First-principles data

PBEsol gives MnRhNiGa (F-43m) a frequency of the lowest Γ-point optical mode (negative values denote imaginary frequencies) of 178.8 cm⁻¹.